First-principles data

## Zr-O bond breaking by HF₂⁻(aq) in ZrO₂ modeled as a Zr(OH)₃-OZr(OH)₃ cluster, 2 further explicit waters, etchant at 1 mol/L, a path on which the metal first binds the new group
ωB97M-V/C-PCM//B3LYP-D4 results
remark: this method missed its lab check; the change with temperature is unreliable; the metal has fewer neighbors than in many solids, so may react far more easily than its film; the metal may hold too few waters; ωB97M-V's barriers on metals are below measured ones; forms with a further bridge, which can be much lower, were left out
per-bond log10 TST rate (rate in s⁻¹) for 1 M etchant at T = 80 °C: 2.9